First-principles data

## orthorhombic GeSi₄C [Imm2]
GFN1-xTB (tight binding) results
near-Fermi-level density of states (DOS, window half-width ≈ 0.4 eV): 0.090 states/eV per atom